Simulation summary

Q: What does r2SCAN+rVV10 give for a surface Ta atom (bonded to 10 Ta, and to 2 C and 2 O of the adsorbate; level with the adsorbate-free surface's top heavy atom) beside reacted W(CO)6 (split into C5O5W (on Ta) and CO (on Ta)) on adsorbate-free Ta (110) facet (θ = 0.81 nm⁻²) (remark: other products may be lower)?
A: The shortest Ta–Ta bond length is 2.81 angstrom, the maximum bond distance r_max(Ta–Ta) is 3.32 angstrom, the distance from Ta to the nearest C atom of the adsorbate is 2.21 angstrom, the maximum Ta–C bond distance to the adsorbate is 2.22 angstrom, the distance from Ta to the nearest O atom of the adsorbate is 2.29 angstrom and the maximum Ta–O bond distance to the adsorbate is 2.32 angstrom.